formula	symmetry	system	functional	remark	result
Ga1 Re1 Si1	Fdd2	-	r²SCAN	-	volumetric mass density 11.56 g/cm³; energy relative to the most stable decomposition products 140 meV atom⁻¹; cohesive energy E$_c$ 5.20 eV per atom
Zn2ScGaO5	P63/mmc	-	r²SCAN	-	volumetric mass density 5.27 g/cm³; energy relative to the most stable decomposition products 28 meV atom⁻¹; cohesive energy E$_c$ 5.04 eV per atom
Cu1 Sb2	Pnnm	-	r²SCAN	-	volumetric mass density 7.36 g/cm³; energy relative to the most stable decomposition products 88 meV atom⁻¹; cohesive energy E$_c$ 2.91 eV per atom; density of states at the Fermi level 0.42 per eV per atom
Be15 Ni1 Se16	C2/m	-	r²SCANh	-	largest local moment 1.38 μ_B; μ_0M_s 0.00 T
Cr1 Fe2 La3 O9	I2$_1$2$_1$2$_1$	-	r²SCAN+U	-	volume per atom 12.0 Å³ per atom
Co2 Cr1	P6$_3$/mmc	-	r²SCAN	-	total magnetic moment per atom 0.76 μ_B/atom
Ca7 La5 O24 Os4	P1	-	r²SCAN	-	enthalpy of formation -2.76 eV per atom
Al16 As1 Re16 Si15	P4mm	interstitial hydrogen	r²SCAN	-	binding energy (BE) of one additional H atom -1.62 eV; partial atomic volume of a single added H atom 3.7 Å3; difference in total cell magnetic moment (with minus without one interstitial H atom) 0.00 μ_B
Li1 Na1 O21 Si10	P-1	-	r²SCAN+rVV10	-	volumetric mass density 2.49 g/cm³; energy relative to the most stable decomposition products 51 meV atom⁻¹; cohesive energy E$_c$ 6.29 eV per atom
Cr2 O6 W1	Pbcn	-	r²SCAN+U	-	total magnetic moment per atom 0.00 μ_B/atom
N6 Ta1 Y5	P6$_3$/mmc	-	r²SCAN	-	enthalpy of formation -1.80 eV per atom
C31 Si33(100) surface	P-43m	-	r²SCAN	may be polar	specific surface energy 3.49 J/m²
Pd7 Tl1(112) surface	P4/mmm	-	r²SCAN	on (112), next to Pd	r2SCAN activation energy for H$_2$O dissociation from the gas phase 0.74 eV; r2SCAN activation energy for dissociation of adsorbed H$_2$O 1.11 eV; energy of the H$_2$O dissociation transition state with the r2SCAN functional 0.74 eV; final-state energy for H$_2$O dissociation onto adjacent sites (r2SCAN) 0.09 eV
kesterite Cu$_2$BeSnS$_4$	-	-	HSE	-	calculated smallest direct gap 1.74 eV
Ag2 As8 Ca4 Cd3 Mg3	P3m1	-	r²SCAN	-	volume per atom 23.3 Å³ per atom
rock-salt BaTe	Fm-3m	-	HSE	-	calculated smallest direct gap 2.72 eV; calculated fundamental gap including spin–orbit effects 2.02 eV
Nb1 O6 V2(110) surface	P4$_2$/mnm	-	r²SCAN	-	specific surface energy 0.78 J/m²
Al1 Ge2 Mg1 Rb2	P-4m2	-	GGA-PBEsol	-	calculated electronic band gap 0.00 eV
K7AsTeS	P63mc	(0001) surface	r²SCAN+rVV10	-	specific surface energy 0.22 J/m²
ordered In$_{0.25}$Al$_{0.75}$N	Pmn2$_1$	neutral vacancy on the nitrogen sublattice, N-rich conditions	r²SCAN	-	defect formation energy 4.79 eV
Mg1 O6 Zn5	Pmn2$_1$	-	HSE	-	volume per atom 12.5 Å³ per atom
Ba3 Ge2 Pd1	Cmcm	-	r²SCAN	-	total magnetic moment per atom 0.00 μ_B/atom
hexagonal InGaO$_3$	-	-	LDA	-	enthalpy of formation -2.04 eV per atom
As2 Sn1 Sr1	C2/c	-	r²SCAN+rVV10	-	volume per atom 29.1 Å³ per atom